A sheet of Ti2TeSe6 was studied in r²SCAN, where its ionization potential (IP) equals 5.60 eV.
Within HSE06, a (110)-oriented surface of barium chromate in I41/amd, no. 141 (11.1 Å thick) is found to have an ionization potential (IP) of 7.86 eV.
Within HSEsol, a (11-20)-oriented surface of CdInSbS in R3m, no. 160 (4.4 Å thick) is found to have an ionization potential (IP) of 5.82 eV.
A (100)-oriented surface of Li2ZnSiS4 in I-4, no. 82 (8.3 Å thick) was studied in r2SCAN+D4, where its ionization potential (IP) equals 6.46 eV.
Within GGA-PBEsol, a (11-20)-oriented surface of KCd2Zn2As3 in R-3m, no. 166 (6.3 Å thick) is found to have an ionization potential (IP) of 4.38 eV.
Within HSE06, a (010)-oriented surface of Cu2ZnSiO4 in C2/m, no. 12 (7.0 Å thick) is found to have an ionization potential (IP) of 5.53 eV.
A sheet of Mo4S5Se2Te in Pm (2 layers) was studied in HSE06+D3 (remark: doubtful), where its ionization potential (IP) equals 5.12 eV.
A (100) film of PdF4 (about 12 Å thick) was studied in GGA-PBEsol, where its ionization potential (IP) equals 8.64 eV.
Within r2SCAN+rVV10, a (010)-oriented surface of Ba2MnB2O6 in C2/m, no. 12 (8.0 Å thick) (remark: not the ground state) is found to have an ionization potential (IP) of 4.25 eV.
Within HSEsol, a (11-20)-oriented surface of SrIn2P2 in R-3m, no. 166 (4.1 Å thick) is found to have an ionization potential (IP) of 4.13 eV.
A (110)-oriented surface of CsRb4Br5 in I4/mmm, no. 139 (13.9 Å thick) was studied in r²SCAN, where its ionization potential (IP) equals 5.97 eV.
Within HSE06, a (11-20)-oriented surface of MnNiF6 in R-3, no. 148 (12.4 Å thick) is found to have an ionization potential (IP) of 9.11 eV.
The (11-20) surface of CsTlTe in P3m1 (14.9 Å film) was studied in GGA-PBEsol, where its ionization potential (IP) equals 2.88 eV.
A sheet of GaAlS3 in Cmc21, no. 36 (2 monolayers) was studied in TASK, where its ionization potential (IP) equals 7.01 eV.
A (100)-oriented surface of MgZnO2 in Pna21, no. 33 (8.5 Å thick) was studied in HSE06, where its ionization potential (IP) equals 6.59 eV.
A (110)-oriented surface of K2MnHgCl6 in P-1, no. 2 (14.4 Å thick) was studied in GAM (remark: not the ground state), where its ionization potential (IP) equals 6.63 eV.